Calculated properties

At the PBE+D3(BJ) level, Ge2Si4C (Cm) shows a density of states within about 0.4 eV of the Fermi energy of 0.067 states/eV per atom. According to MACE-MPA-0+D3(BJ) (machine-learned potential), Li6AsPO8 (Pm) has a Voigt–Reuss–Hill shear modulus of 41.18 GPa, an isotropic Young's modulus in the Voigt–Reuss–Hill (VRH) scheme of 104.8 GPa, a max. Γ phonon freq. (computed cell) of 967.2 1/cm, a ΔE_mix vs. Pmn21 Li3PO4 and Pmn21 Li3AsO4 of -0.806 meV/atom, a VRH Poisson's ratio of 0.273 and a speed of sound (longitudinal, polycrystalline) of 6.841 km s⁻¹. At the DFT-PBEsol level, Mn3Fe3Co2 (P-4m2) (remark: doubtful) shows a ΔH_f of 0.06 eV/atom. At the DFT-PBE level, a (001) thin film of scandium nitride (≈14 Å thick, Sc → Ti substitution at the outermost Sc sites) shows a density of states within about 0.2 eV of the Fermi energy of 0.325 states/eV per atom, a spin polarisation in the vicinity of the Fermi level of 2.60 % and a largest atomic spin magnetic moment of 0.024 μB.